Calculated properties

cubic Na2LiRhH6 (sodium lithium rhodium hydride) [Fm-3m, cubic] by vdW-DF3-opt1 → average electron effective mass 0.70 m_0
monoclinic KNa2POS3 [Cm, monoclinic] by DFT (PBEsol) (remark: doubtful) → average electron effective mass 0.37 m_0